- Si monovacancy near the interface between Si3N4 and Si(111), 0.7 Å into the Si from interface 1, at a site bonded to 1 N + 3 Si: HISS (remark: one site in one model; a nearby site is lower; a lower state of another sort isn't counted; the defect moves or rebonds away from this site; includes a wider rearrangement of the stack; the same calculation in HSE06 missed its lab check) transition level above valence band of Si (+1/0) 0.76 eV
- exchange reaction SiH2I2(g) + SiCl(CH3)3(g) → SiH2ClI(g) + SiI(CH3)3(g): ωB97M-V//ωB97X-D3(BJ) (remark: not checked against measurements) activation enthalpy at 298 K (from separated reactants, singlet path) 161.7 kJ/mol
- monoclinic (P21/c) Hf0.5Zr0.5O2, clamped to the polar phase's (011) plane at +3% biaxial strain, in its own lowest orientation, one quasi-random Hf16Zr16O64 cell: LDA (remark: not checked against measurements) energy relative to the polar Pca21 film -29.5 meV per formula unit
- clean Si0.5Ge0.5(100)-p(2×2) with asymmetric dimers after uptake of 13.1 O/nm², reaction O(g) → O(surface), cell area 1.23 nm²: r2SCAN+rVV10 (remark: this method missed its lab check on metals; a rebuilt layer, which a real surface needn't reach; one random arrangement of the alloy) mean reaction energy (from zero up to this coverage) -7.04 eV